Within detailed balance with unit sticking on optB88-vdW//rev-vdW-DF2, cyclo-[CH(SiI₃)CHCHCHCH] on Si-terminated Mo₅Si₃(110) (remark: the same calculation in rev-vdW-DF2 missed its lab check on binding energies; some starts fell apart, so it may be short-lived) is found to have a log10 k_des (s⁻¹) at 200 °C of 0.7, a log10 k_des (s⁻¹) at 300 °C of 4.1 and a log10 k_des (s⁻¹) at 400 °C of 6.4. Within r2SCAN on HSE06 geometries, a Zr_Al-Nᵢ pair in AlN (charge +1, spin 1/2, about C1 symmetry, nucleus: N with 1 N at 1.34 Å, 2 Al at 1.87 to 1.91 Å and 1 Zr at 2.16 Å, part of the defect, 1.34 Å from the atom with the most spin) is found to have a net spin within the atom's Voronoi cell of 0.253 electrons. Within RPBE, Zr diffusion in the fcc Rh matrix, away from grain boundaries (remark: the same calculation in r2SCAN missed its lab check) is found to have an energy of substitutional Zr above the most favourable Zr configuration there of 0.00 eV and a relative energy of the substitutional Zr–vacancy pair on Rh sites, referenced to the most stable Zr state there of 1.56 eV. Within HSE06 ΔSCF on r2SCAN+rVV10 geometries, an S atom (in F3S, which has no bond to the surface; bonded to 3 F) of reacted SF6 (split into F3S (with no bond to the surface), 2 × F (on In) and F (on P)) on clean InP(110) (coverage 0.68 × 10¹⁴ cm⁻²) (remark: not checked against measurements; other products may be lower; less sure, as electrons probably drifted into a level that the hole pulls down; a charge-transfer final state, so the main line may lie higher) is found to have a S 2p3/2 BE shift from S with 6 bonded F neighbors in SF₆ vapor of -5.15 eV. Within r2SCAN ΔSCF on r2SCAN+rVV10 geometries, an O atom (in CO; bonded to C) of the adsorbed product of the step Ni(CO)4 → Ni(CO)3* + CO* on bare Cu(111) slab (coverage 1.14 × 10¹⁴ cm⁻²) (remark: its lab check passed, but had no case like this; the product may have lower forms) is found to have an O 1s core-level binding energy relative to EF (calibrated against one experimental peak) of 531.32 eV. CO adsorbed on the hydroxylated (11̄02) surface of α-Al₂O₃ carrying 4.1 terminal and 4.1 bridging OH per nm² (adsorbed as the whole molecule, 0.82 per square nanometre) was studied in r2SCAN+rVV10, where its adsorbate net charge from Bader analysis equals -0.05 e and its vacuum level shift upon adsorption equals -0.18 eV. Within r²SCAN, Hf at the bcc-Mo Σ17 (530)[001] symmetric tilt grain boundary (0.87 nm² per solute atom) (remark: only its sign was checked against measurements) is found to have a solute-induced change in the work of separation per solute atom in the Rice-Wang model, lowest-energy site on either fracture surface (negative = embrittling) of -0.30 eV and a solute-induced change in work of separation, with the solute at its most stable site on either fracture surface of -0.06 J m-2. Within r²SCAN, As on Ge's site next to Si on Ge's site in rutile GeO2 in P42/mnm (charge -1) is found to have an O Bader charge averaged over 2 atoms located 1.2 Å from the center of the defect of -1.40 e, an O Bader charge averaged over 2 atoms located 2.3 Å from the center of the defect of -1.38 e, an O Bader charge averaged over 2 atoms located 2.5 Å from the center of the defect of -1.25 e, an O Bader charge averaged over 2 atoms located 3.0 Å from the center of the defect of -1.41 e, an O Bader charge averaged over 2 atoms located 3.3 Å from the center of the defect of -1.27 e and an O Bader charge averaged over 2 atoms located 3.6 Å from the center of the defect of -1.29 e. the [Ce(C₆H₄O₂)₂(H₂O)₄]⁻ anion in water (distorted dodecahedral, doublet, ligand bound by 4 phenolic O; ligand, in any protonation state: catecholate) was studied in B3LYP-D4/C-PCM with no outer waters, where its shortest bond length from Ce to the ligand's phenolic O equals 2.338 Å, its longest bond length from Ce to the ligand's phenolic O equals 2.499 Å, its shortest Ce–O(water) distance equals 2.683 Å and its maximum Ce–O(water) bond length equals 2.843 Å. Within TASK on r2SCAN geometries, BP (F-43m) with Sn on 1.56% of the B sites (6.7×10²⁰ cm⁻³) (periodic array of neutral dopants, at the undoped r2SCAN lattice, no spin-orbit coupling) (remark: not checked against measurements) is found to have a Fermi energy EF above the conduction-band minimum (CBM) of 0.172 eV. Within r2SCAN ΔSCF on r2SCAN+rVV10 geometries, a P atom (bonded to 3 Cl, and to Ru of the surface) of intact adsorbed PCl3 on Ru(0001) surface with a 1/4 ML p(2×2) oxygen adlayer in hcp hollow sites (coverage 0.99 × 10¹⁴ cm⁻²) (remark: not checked against measurements; at best metastable, as a reacted form is lower) is found to have a work-function-corrected P 2p3/2 binding energy shift vs. P with 3 bonded Cl neighbours in PCl₃ vapour (Φ of the adsorbate-free surface added) of -2.52 eV, a P 2p3/2 binding-energy shift excluding final-state relaxation, with the pre-adsorption surface work function added (reference: P bonded to 3 Cl in gas-phase PCl₃) of 0.70 eV and a final-state (FS) term of the P 2p3/2 CLS (ref. P bound to 3 Cl in PCl₃ gas, adsorbate-free surface WF added) of -3.22 eV. A C_Si-Liᵢ pair in quartz (SiO₂) in P3₂21, no. 154 (charge 0, spin 1/2, about C1 symmetry, nucleus: Si with 4 O at 1.61 to 1.62 Å, 2.92 Å from the atom with the most spin) was studied in DD-PBE0 on HSE06 geometries (remark: the isotropic part lacks core polarization), where its A_iso(²⁹Si) equals -10.1 MHz and its axial spin-dipolar term b of the ²⁹Si A-tensor (A∥ = a_iso + 2b) equals -2.06 MHz.